SiH2OCH3(ads) → SiHOCH3(ads) + H(ads) on Si-terminated TaSi2(10-12) was studied in rev-vdW-DF2 (remark: the surface itself rearranges), where its Si-H distance in the transition state (breaking bond) equals 2.32 Å, its magnitude of the transition state's imaginary frequency (rigid slab) equals 576 cm-1, its net Bader charge on the adsorbate in the transition state equals -0.96 e and its zero-point correction to the forward barrier equals -0.09 eV.
W at the Σ5 twist boundary on the (001) plane of bcc Mo (solute in place of Mo, solute density per area 2.01 nm⁻²) was studied in PBEsol + Landauer transport (remark: the same calculation in r2SCAN missed its lab check on pure metals' clean boundaries; the solute hardly binds there; the solute's site lies off the boundary plane; may not be converged), where its specific resistance added to the clean boundary's equals 0.020 fΩ m², its specific resistance equals 1.09 fΩ m², its mean electron reflection probability equals 58.0 % and its Landauer conductance per area equals 0.5342 ×10¹⁵ S/m².